compound & space group & case & method & remark & result \\
\hline
adsorbate-free β-Si$_3$N$_4$(0001) & - & F atom (bonded to N; one of 3 alike) of intact adsorbed NF3, coverage 0.67 per nm² & r²SCAN ΔSCF on r²SCAN+rVV10 geometries & not checked against measurements; the surface is metastable, as it has a lower form; at best metastable, as a reacted form is lower; less sure, as electrons probably drifted into a level that the hole pulls down & F 1s binding energy shift relative to F bonded to N in gas-phase NF$_3$ -0.84 eV; final-state term of ΔBE(F 1s) vs. gas-phase NF$_3$ (reference F bonded to N) -2.42 eV \\
fluorinated monoclinic HfO$_2$(-111) surface (18.3 F/nm²) & - & F atom (in F3S, which has no bond to the surface; bonded to S; one of 3 alike) of reacted SF4 (split into F3S (with no bond to the surface) and F (on Hf)), coverage 0.76 per nm² & PBEsol ΔSCF on r²SCAN+rVV10 geometries & not checked against measurements; the surface is metastable, as it has a lower form; other products may be lower & core-level F 1s binding-energy shift relative to F bonded to S in gaseous SF$_4$, a mean over 4 such atoms 1.80 eV \\
fluorinated wurtzite ZnO(10-10), with 11.9 F per nm² & - & F atom (in F6W; bonded to W, and to 2 Zn of the surface) of reacted WF6 (split into F5W (on O and Zn) and F (on Zn)), coverage 0.75 per nm² & PBEsol ΔSCF on r²SCAN+rVV10 geometries & not checked against measurements; the surface is metastable, as it has a lower form; other products may be lower & F 1s binding energy shift relative to F bonded to W in gas-phase WF$_6$ -1.48 eV \\
Si$_{0.5}$Ge$_{0.5}$(100) with every Si–Ge dimer saturated by OH (on Si) and H (on Ge), adjacent dimers in a row oppositely oriented & - & F atom (bonded to Si of the surface) of reacted NF3 (split into F2N (on Ge) and F (on Si)), coverage 0.82 per nm² & HSE06 ΔSCF on r²SCAN+rVV10 geometries & not checked against measurements; one random arrangement of the alloy; other products may be lower & F 1s binding energy shift relative to F bonded to N in gas-phase NF$_3$ -4.85 eV \\
β-Ga2O3 & C2/m & F on O's site next to Ge on Ga's site, charge 0, on the O site with 3 Ga at 1.84 to 1.94 Å and the Ga site with 4 O at 1.84 to 1.87 Å, atom: F with 2 Ga at 1.84 to 1.93 Å and 1 O at 2.38 Å, part of the defect & r²SCAN ΔSCF & such values missed their lab check, which had only other elements & F 1s core-level binding energy shift relative to substitutional F on the O site in charge state +1 -1.33 eV; initial-state component of the F 1s XPS chemical shift, referenced to fluorine substituting for oxygen in the +1 charge state -1.35 eV; final-state relaxation contribution to the F 1s BE shift (reference: F on the O sublattice at charge +1) 0.02 eV \\
bare W(110) slab & - & F atom (in CF; bonded to C) of reacted CF3 (split into CF (on W) and 2 × F (on W)), coverage 0.88 per nm² & RPBE ΔSCF on r²SCAN+rVV10 geometries & not checked against measurements; other products may be lower & F 1s BE shift (after adding the work function of the surface without adsorbates, reference: F attached to H in HF vapor) -4.50 eV \\
amorphous Al2O3 with 7.2 OH per nm² & - & F atom (in HF, which has no bond to the surface; bonded to H; donating an H bond to O) of reacted SF4 (split into F2OS (with O from the slab, with no bond to the surface), HF (with H from the slab, with no bond to the surface) and F (on Al)), coverage 0.90 per nm² & HSE06 ΔSCF on r²SCAN+rVV10 geometries & not checked against measurements; one small patch, and a learned potential made the glass; the surface is metastable, as it has a lower form; other products may be lower & core-level F 1s binding-energy shift relative to F bonded to S in gaseous SF$_4$, a mean over 4 such atoms -3.26 eV \\
bare Ir(111) slab & - & F atom (bonded to Ir of the surface; one of 3 alike) of reacted ClF3 (split into Cl (on Ir) and 3 × F (on Ir)), coverage 0.98 per nm² & PBEsol ΔSCF on r²SCAN+rVV10 geometries & not checked against measurements; other products may be lower & ΔE$_B$(F 1s) + Φ(adsorbate-free surface), relative to the average over 3 F bonded to Cl in gaseous ClF$_3$ -5.54 eV \\
pristine MgO (100) facet & - & F atom (bonded to C; F-C 1.37 Å; one of 3 alike) of intact adsorbed hexafluoroacetylacetone (enol), coverage 0.71 per nm² & HSE06 ΔSCF on r²SCAN+rVV10 geometries & not checked against measurements; at best metastable, as a reacted form is lower; a bond of the surface opens & F 1s binding energy shift with respect to F bonded to C in Hhfac vapor, average of 3 like atoms -2.40 eV \\
TiO$_2$(001) (anatase, hydroxylated, terminal OH at 4.7 nm⁻²) & - & F atom (bonded to Ti of the surface; one of 2 alike) of reacted NF3 (split into NO (with O from the slab, with no bond to the surface) and 3 × F (on Ti)), coverage 0.78 per nm² & HSE06 ΔSCF on r²SCAN+rVV10 geometries & not checked against measurements; the real surface's full reconstruction is left out; other products may be lower & F 1s binding energy shift relative to F bonded to N in gas-phase NF$_3$ -4.82 eV \\
bare hexagonal La2O3(0001) & - & F atom (in F4S; bonded to S; F-S 1.63 Å) of reacted SF6 (split into F4S (on La) and 2 × F (on La)), coverage 0.83 per nm² & HSE06 ΔSCF on r²SCAN+rVV10 geometries & not checked against measurements; other products may be lower; a little less sure, as it converged slowly & F 1s binding energy shift relative to F bonded to S in gas-phase SF$_6$ -3.14 eV \\
bare Ru(0001) slab & - & F atom (in F3S; bonded to S; F-S 1.63 Å; one of 2 alike) of reacted SF4 (split into F3S (on Ru) and F (on Ru)), coverage 0.99 per nm² & r²SCAN ΔSCF on r²SCAN+rVV10 geometries & not checked against measurements; other products may be lower & ΔE$_B$(F 1s) + Φ(adsorbate-free surface), relative to the average over 4 F bonded to S in gaseous SF$_4$ -4.16 eV; initial-state part of the F 1s shift (relative to F bonded to S in gaseous SF4, a mean over 4 such atoms, after adding the adsorbate-free surface's work function) -0.64 eV; final-state (screening) part of the F 1s shift (relative to F bonded to S in gaseous SF4, a mean over 4 such atoms, after adding the adsorbate-free surface's work function) -3.52 eV \\
bare Cu(111) slab & - & F atom (bonded to Sn, and to 2 Cu of the surface) of intact adsorbed SnF4, coverage 1.14 per nm² & PBEsol ΔSCF on r²SCAN+rVV10 geometries & not checked against measurements; partly dissociated, with a bond stretched by over 18% & F 1s BE shift (after adding the work function of the surface without adsorbates, reference: F attached to Sn in SnF$_4$ vapor) -4.35 eV \\